Y₃Ga₅O₁₂ garnet by B3LYP -> optical dielectric constant 3.66; vs measured: electronic permittivity 3.72 (garnet)
orthorhombic LiCuVO₄ (Imma) by GGA-PBEsol -> optical dielectric constant 7.60